DFT results

With r2SCAN+rVV10, we obtain for molybdenum on the vanadium site (Mo$_{V}$) (15-fold site) in V$_6$Cr$_7$ (R-3m) (sublattice concentration 1/24) a substitutional energy of 0.0 eV.

Calculations on Fe$_3$Co$_4$PdB$_8$ (P1) with PBEsol yield a volume per atom of 8 Å³ per atom.

Calculations on BaIrAlO$_6$ (11-20) (P312) (film thickness 10.1 Å) with r2SCAN+D3(BJ) yield an electron affinity of 5.7 eV.

With r2SCAN, we obtain for Na$_2$Nb$_2$Se$_3$S (11-20) (P3m1) (film thickness 8.7 Å) an electron affinity of 4.0 eV.

With HSE06, we obtain for a neutral platinum-on-silicon antisite (Pt$_{Si}$) (5-fold site) in Ca$_2$Pt$_4$GaSi$_3$ (P-4m2) (40 atoms per supercell) a mean density of states in a window of roughly ±0.4 eV centred on E$_F$ of 0.390 states/eV per atom.

With PBEsol, we obtain for Ba$_2$MnO$_3$ (C2/c) (remark: not the ground state) a max. atomic spin moment m$_s$ of 3.776 μB.

Calculations on phosphorus on the oxygen site (P$_{O}$) (3-fold site) in Pb$_3$O$_4$ (Pbam) (sublattice concentration 1/16) with r2SCAN yield a substitutional energy of 4.2 eV.

With r2SCAN, we obtain for aluminum on the silicon site (Al$_{Si}$) in K$_2$SiAs$_2$ (Ibam) (sublattice concentration 1/10) a substitutional energy of -0.2 eV.

With r2SCAN+rVV10, we obtain for a neutral Rb vacancy in Rb2CdNiF6 (Fm-3m) (30-atom cell) (remark: not the ground state; doubtful: the run may have ended in a false, metastable or unconverged electronic or spin state) a net magnetic moment of the simulation cell (spin only) of 7 μB and a max. atomic spin moment m$_s$ of 1.983 μB.

Calculations on Ta2Nb3Pt (Cmmm) with MACE-MPA-0 (machine-learned potential) yield a compression modulus of 205 GPa.

With HSE06, we obtain for SrS$_2$ (010) (C2/c) (film thickness 6.7 Å) a calculated minimum direct energy gap of 2.308 eV.

With HSE06, we obtain for MgBeZn$_2$Te$_4$ (11-20) (P3m1) (film thickness 8.5 Å) a calculated minimum direct energy gap of 3.191 eV.

Calculations on Sc$_4$BBr$_3$Cl$_2$ (C2/m) with HSE06 yield a calculated E$_{gap}$ of 0.0 eV.

Calculations on a neutral tungsten-on-molybdenum antisite (W$_{Mo}$) in W$_2$MoAl$_3$N$_6$ (P3m1) (48 atoms per supercell) with r2SCAN (remark: doubtful: the cells may differ in a second way, such as a distortion that only some of them made, so their differences needn't come from the stated change) yield a mean density of states in a window of roughly ±0.4 eV centred on E$_F$ of 0.294 states/eV per atom, a net magnetic moment of the simulation cell (spin only) of 0.000 μB and a max. atomic spin moment m$_s$ of 0.000 μB.

With r2SCAN+SOC, we obtain for Hf$_3$SiC (110) (Cmcm) (film thickness 13.0 Å) a mean density of states in a window of roughly ±0.2 eV centred on E$_F$ of 0.520 states/eV per atom.

With r2SCAN, we obtain for chlorine on the oxygen site (Cl$_{O}$) (site 1 of 2) in MgMn$_2$SnO$_6$ (R3) (sublattice concentration 1/24) a net magnetic moment of the simulation cell (spin only) of 33 μB and a max. atomic spin moment m$_s$ of 4.199 μB.